DFT results

When surface Al–CH<sub>3</sub>CH(CH<sub>2</sub>)CH<sub>3</sub> bond scission, Al(CH<sub>3</sub>CH(CH<sub>2</sub>)CH<sub>3</sub>)3I* → Al(CH<sub>3</sub>CH(CH<sub>2</sub>)CH<sub>3</sub>)2I* + CH<sub>3</sub>CH(CH<sub>2</sub>)CH<sub>3</sub>*, on the Al-terminated (110) surface of D023 ZrAl<sub>3</sub> is calculated with rev-vdW-DF2 (remark: an earlier saddle may be higher; the saddle is mainly another motion than the bond's breaking), the length of the breaking Al-C bond in the transition state is 3.61 angstrom, the magnitude of the TS imaginary frequency with the slab atoms held fixed is 28 1/cm, the net QTAIM charge on the adsorbate in the transition state is -0.94 e and the change in forward activation energy on including zero-point energy is 0.00 eV.
We ran rev-vdW-DF2 on the reaction Al(Cp)* → Al* + (Cp)* on Al-terminated NiAl(100) (remark: the barrier may be far too high, as the path may not begin at the reactant's lowest pose) and found that its length of the breaking Al-C bond in the transition state is 2.66 angstrom, its magnitude of the TS imaginary frequency with the slab atoms held fixed is 27 1/cm, its net QTAIM charge on the adsorbate in the transition state is -2.07 e and its change in forward activation energy on including zero-point energy is 0.00 eV.